First-principles data

HSE run on BaSnTeO6 (P312) finished: theoretical band gap = 4.58 eV